DFT results

With RPBE//rev-vdW-DF2, we obtain for the reaction Ni(CH2CHCH2)(Cp)* → Ni(CH2CHCH2)* + (Cp)* on Ni/Si-terminated NiSi(111) precovered with 1.9 (Cp) per nm² (1.54 nm² cell) (remark: a lower path may have been missed) an activation energy from the adsorbed reactant of 0.59 eV and a transition-state energy referenced to the vapour-phase reactant of 0.37 eV.
Calculations on the dissociation of adsorbed MoI4 into adsorbed MoI3 and I on O-precovered Mo(110) (10.7 O atoms per nm²) (1.12 nm² cell) with RPBE//rev-vdW-DF2 (remark: the layer rearranges into a higher form than its reference, and a lower one may exist; it may split as it lands; the layer has a lower arrangement that the search missed; the saddle has no imaginary mode on a rigid slab) yield an activation energy from the adsorbed reactant of 0.93 eV.
With optB88-vdW//rev-vdW-DF2, we obtain for the reaction Al(N(CH3)2)3* → Al(N(CH3)2)2* + N(CH3)2* on Al/Sc-terminated Al3Sc(111) precovered with 6.9 Cl per nm² (2.03 nm² cell) (remark: the same calculation in rev-vdW-DF2 missed its lab check on clean surfaces' barriers; the layer rearranges into a higher form than its reference, and a lower one may exist) an activation energy from the adsorbed reactant of 0.58 eV.
Calculations on the reaction Ir(CH2CHCH2)* → Ir(CH2CHCH)* + H* on Si-terminated IrSi(011) (axes b < a < c) precovered with 15.3 Si per nm² (1.57 nm² cell) with r²SCAN+rVV10//rev-vdW-DF2 (remark: the same calculation in rev-vdW-DF2 missed its lab check on clean surfaces' barriers; the surface itself rearranges; an adsorbed state may be short-lived; the layer is metastable) yield an activation energy from the adsorbed reactant of 2.50 eV.
With rev-vdW-DF2, we obtain for the reaction N2H4* → NH2NH* + H* on Ru(0001) precovered with 1.3 cod per nm² (1.59 nm² cell, cod: 1,5-cyclooctadiene) (remark: this method missed its lab check on clean surfaces' barriers) an activation energy from the adsorbed reactant of 0.80 eV and a transition-state energy relative to the separately adsorbed products of 1.60 eV.
Calculations on the reaction Si3H8* → SiH3SiH2* + SiH3* on Ru/Si-terminated CsCl-type RuSi(110) precovered with 7.2 Cl per nm² (0.97 nm² cell) with RPBE//rev-vdW-DF2 (remark: the surface itself rearranges; the layer rearranges into a higher form than its reference, and a lower one may exist; it may split as it lands; only an estimate, as no saddle converged) yield an activation energy from the adsorbed reactant of 0.89 eV.
Calculations on the reaction Ir(cod)(Cp)* → Ir(cod)* + (Cp)* on Ir(111) precovered with 7.4 O per nm² (1.61 nm² cell, cod: 1,5-cyclooctadiene) with rev-vdW-DF2 (remark: this method missed its lab check on clean surfaces' barriers; DFT didn't follow the whole path) yield an activation energy from the adsorbed reactant of 1.79 eV.
With rev-vdW-DF2, we obtain for the reaction AlH3(N(CH3)3)* → AlH3* + N(CH3)3* on Al/Co-terminated CoAl(110) precovered with 17.6 Co per nm² (0.91 nm² cell) (remark: this method missed its lab check on clean surfaces' barriers; an adsorbed state may be short-lived; it may split as it lands; the barrier may be far too high, as the path may not begin at the reactant's lowest pose; the path may rise further; only an estimate, as no saddle converged; further bonds break past the saddle) an activation energy from the adsorbed reactant of 3.32 eV.
Calculations on the reaction SiCl3OCH(CH3)2* → CH3CH(CH3)O* + SiCl3* on Si/Ti-terminated C54-TiSi2(131) (axes a < b < c) with r²SCAN+rVV10//rev-vdW-DF2 (remark: the same calculation in rev-vdW-DF2 missed its lab check; the path may rise further; a lower path, on which other bonds change too, may exist; only an estimate, as no saddle converged; further bonds break past the saddle) yield an activation energy from the adsorbed reactant of 0.95 eV and a transition-state energy referenced to the vapour-phase reactant of -0.32 eV.
Calculations on the reaction Ru(tmm)(CO)3* → Ru(tmm)(CO)2* + CO* on Al-terminated RuAl(100) precovered with 14.9 Al per nm² (1.61 nm² cell, tmm: trimethylenemethane) with RPBE//rev-vdW-DF2 (remark: the surface itself rearranges; an adsorbed state may be short-lived; the saddle has no imaginary mode on a rigid slab; the layer is metastable; the reactant is unbound in this method, so this means little; the top lies below the separated reactants or products) yield an activation energy from the adsorbed reactant of -0.03 eV.
With rev-vdW-DF2, we obtain for the reaction Al(CH3)2* → Al(CH3)* + CH3* on Al/Cu-terminated η2-CuAl(001) (axes b < c < a) (remark: this method missed its lab check) an activation energy from the adsorbed reactant of 0.36 eV.
With optB88-vdW//rev-vdW-DF2, we obtain for the reaction RhH(CO)4* → Rh(CO)4* + H* on Rh(111) precovered with 7.9 O per nm² (1.01 nm² cell) (remark: the same calculation in rev-vdW-DF2 missed its lab check on clean surfaces' barriers; a ligand is bound by another atom than usual; the layer rearranges into a higher form than its reference, and a lower one may exist; an adsorbed state may be short-lived; it may split as it lands; the search may have missed a lower arrangement of the layer; the saddle is mainly another motion than the bond's breaking) an activation energy from the adsorbed reactant of 0.12 eV.
With rev-vdW-DF2, we obtain for the reaction SiH2I2* → SiH2I* + I* on Si-terminated Mo3Si(110) precovered with 3.7 PF3 per nm² (1.35 nm² cell) (remark: this method missed its lab check on clean surfaces' barriers; the layer rearranges into a higher form than its reference, and a lower one may exist; only an estimate, as no saddle converged) an activation energy from the adsorbed reactant of 0.06 eV, a transition-state energy relative to the separately adsorbed products of 0.69 eV, a transition-state energy referenced to the vapour-phase reactant of -0.91 eV and a ΔΔE_TS (covered − clean, each vs. gas phase) of 0.81 eV.
Calculations on the dissociation of adsorbed Al(CH2CHCH2)(N(CH3)2) into adsorbed Al(CH2CHCH2) and adsorbed N(CH3)2 on Al-terminated NiAl(100) with r²SCAN+rVV10//rev-vdW-DF2 (remark: the same calculation in rev-vdW-DF2 missed its lab check) yield an activation energy from the adsorbed reactant of 1.01 eV.
With optB88-vdW//rev-vdW-DF2, we obtain for SiH2I2* → SiH2I* + I* on Si-terminated TaSi2(10-12) with 11.8 Si/nm² preadsorbed (1.53 nm² cell) (remark: the same calculation in rev-vdW-DF2 missed its lab check on clean surfaces' barriers) an activation energy from the adsorbed reactant of 0.39 eV, a transition-state energy relative to the separately adsorbed products of 1.55 eV and a transition-state energy referenced to the vapour-phase reactant of -0.43 eV.
With RPBE//rev-vdW-DF2, we obtain for the reaction CoCp(CO)2* → Co(cyclo[CCHCHCHCH])(CO)2* + H* on Co/Si-terminated CoSi(100) precovered with 2.6 N(CH3)2 per nm² (1.56 nm² cell) (remark: an adsorbed state may be short-lived; the reactant is unbound in this method, so this means little) an activation energy from the adsorbed reactant of 0.60 eV.
With optB88-vdW//rev-vdW-DF2, we obtain for H loss from W(CH3)6* to give W(CH2)(CH3)5* and H* on the Si-terminated (112) facet of tetragonal-phase WSi2 already covered by 7.2 H adatoms per nm² (1.24 nm² cell) (remark: the same calculation in rev-vdW-DF2 missed its lab check on clean surfaces' barriers; only an estimate, as no saddle converged) an activation energy from the adsorbed reactant of 0.83 eV.
With r²SCAN+rVV10//rev-vdW-DF2, we obtain for the elementary step SiH3CH3* → CH3* + SiH3* on the Si-terminated tetragonal MoSi2(112) slab bearing 16.9 additional Si adatoms per nm² (1.24 nm² cell) (remark: the same calculation in rev-vdW-DF2 missed its lab check on clean surfaces' barriers; the surface itself rearranges; the layer rearranges into a lower form than its reference; the layer has a lower arrangement that the search missed; counts from the reactant's rearranged layer; the top may be too high, as its layer is in a higher form than the reactant's) an activation energy from the adsorbed reactant of 1.46 eV.
With optB88-vdW//rev-vdW-DF2, we obtain for the reaction CCCHC(C)O* → CCCHCC* + O* on Al/Cu-terminated θ-CuAl2(101) (remark: the same calculation in rev-vdW-DF2 missed its lab check; the surface itself rearranges; a much lower path may exist) an activation energy from the adsorbed reactant of 1.28 eV.
Calculations on the reaction Ta(NH3)Cp(CO)4* → Ta(NH3)Cp(CO)3* + CO* on N-terminated ε-TaN(10-11) with rev-vdW-DF2 (remark: this method missed its lab check) yield an activation energy from the adsorbed reactant of 0.14 eV.
Calculations on Mo(NH3)P(PF3)2* → MoP(PF3)2* + NH3* on the Mo/N-terminated β-Mo2N(001) surface with optB88-vdW//rev-vdW-DF2 (remark: the same calculation in rev-vdW-DF2 missed its lab check) yield an activation energy from the adsorbed reactant of 1.07 eV.
With RPBE//rev-vdW-DF2, we obtain for the reaction CH3CH(CH3)O* → CH3CH(CH2)O* + H* on Si/Ti-terminated Ti5Si3(0001) (remark: the program warned about an electronic state; further bonds break past the saddle) an activation energy from the adsorbed reactant of 1.14 eV.
Calculations on *CH3C(CH)OH → *CH3C(CH)O + *H on the Co/Si-terminated CoSi2(110) facet with rev-vdW-DF2 (remark: this method missed its lab check) yield an activation energy from the adsorbed reactant of 0.42 eV.
Calculations on the conversion of surface-bound cyclo[C(CH3)CH2CH2CH2CH2] to surface-bound cyclo[C(CH3)CH2CH2CH2CH] and one hydrogen adatom on the scandium/silicon-terminated (010) face of ScSi (cell edges c < a < b) with rev-vdW-DF2 (remark: this method missed its lab check) yield an activation energy from the adsorbed reactant of 0.76 eV.
Calculations on the reaction cyclo[CH(CH3)CH2N(CH3)2SiHO]* → cyclo[CH(CH3)CH2N(CH3)2SiO]* + H* on Ni(111) with r²SCAN+rVV10//rev-vdW-DF2 (remark: the same calculation in rev-vdW-DF2 missed its lab check) yield an activation energy from the adsorbed reactant of 0.03 eV.
Calculations on cyclo[CH2CH2CH2CHCH]* → cyclo[CH2CH2CHCHCH]* + H* on Pt(111) with RPBE//rev-vdW-DF2 yield an activation energy from the adsorbed reactant of 0.89 eV and a transition-state energy referenced to the vapour-phase reactant of 0.51 eV.
With optB88-vdW//rev-vdW-DF2, we obtain for *HfH(NH)Cl → *HfH(NH) + *Cl on the Hf/N-terminated HfN(100) facet (remark: the same calculation in rev-vdW-DF2 missed its lab check) an activation energy from the adsorbed reactant of 0.93 eV.
Calculations on RhCl3* → RhCl2* + Cl* on the Si-terminated MnP-type RhSi(011) surface (b < a < c setting) with 12.6 Si nm⁻² preadsorbed (1.58 nm² cell) with optB88-vdW//rev-vdW-DF2 (remark: the same calculation in rev-vdW-DF2 missed its lab check on clean surfaces' barriers; the surface itself rearranges; the layer rearranges into a higher form than its reference, and a lower one may exist; it may split as it lands; the search may have missed a lower arrangement of the layer; only an estimate, as no saddle converged) yield an activation energy from the adsorbed reactant of 0.43 eV.
Calculations on the reaction TiF4* → TiF3* + F* on Al-terminated γ-TiAl(110) precovered with 8.8 H per nm² (1.37 nm² cell) with rev-vdW-DF2 (remark: this method missed its lab check on clean surfaces' barriers) yield an activation energy from the adsorbed reactant of 1.17 eV, a transition-state energy referenced to the vapour-phase reactant of -1.34 eV and a ΔΔE_TS (covered − clean, each vs. gas phase) of 0.10 eV.